Task: estimate the LDA result for the (10-10) surface of FeSe (space group P63mc) (13.5 Å film) (remark: not the ground state).
Answer: density of states within about 0.2 eV of the Fermi level 1.225 states/eV per atom, spin polarisation near the Fermi level -41.64 % and largest spin moment on one atom 2.709 μB

Q: What does LDA give for a sheet of CuSnO2 (space group P4mm) (2 layers) (remark: doubtful)?
A: The density of states within about 0.2 eV of the Fermi level is 0.362 states/eV per atom.

Q: What does PBE give for the (11-20) surface of HfZrN2 (space group P-6m2) (6.3 Å film)?
A: The density of states within about 0.2 eV of the Fermi level is 0.557 states/eV per atom.

Q: What does PBEsol give for the Ta$_{2}$Se(100) surface (space group No. 129) (5.0 Å film)?
A: The density of states within about 0.2 eV of the Fermi level is 0.671 states/eV per atom.

Q: What does revPBE give for a slab cut parallel to the (001) plane of Sn$_{4}$Au (about 10 Å thick, with Pb for the outermost Sn)?
A: The density of states within about 0.2 eV of the Fermi level is 0.501 states/eV per atom.

Q: What does PBEsol give for the (100) surface of C54 TiGe2 (space group Fddd) (3.7 Å film)?
A: The density of states within about 0.2 eV of the Fermi level is 0.723 states/eV per atom.

Q: What does WC give for a (110) film of LaSe (about 8 Å thick, with Pb for the outermost La)?
A: The density of states within about 0.2 eV of the Fermi level is 0.542 states/eV per atom.

Task: estimate the PBE result for the (11-20) surface of δ-WN (space group P-6m2) (5.7 Å film) (remark: doubtful).
Answer: density of states within about 0.2 eV of the Fermi level 0.348 states/eV per atom